| compound | space group | functional | result |
|---|---|---|---|
| Ta3In5Pb2Bi5 | P4/nmm, No. 129 | DFT (PBEsol) | density 10.36 g/cm³; energy above competing phases 48 meV/atom; states at Fermi level 0.52 per eV per atom |
| BiSbAs | P-3m1 | r2SCAN+rVV10 | density 7.70 g/cm³; energy above competing phases 41 meV/atom; cohesive energy 2.79 eV/atom; states at Fermi level 0.087 per eV per atom |
| SrZnOS | R3m, No. 160 | rev-vdW-DF2 | density 4.30 g/cm³; energy above competing phases 58 meV/atom |
| TaGeSb | P4/nmm, No. 129 | r2SCAN+rVV10 | density 11.01 g/cm³; energy above competing phases -4 meV/atom; cohesive energy 5.31 eV/atom; states at Fermi level 0.28 per eV per atom |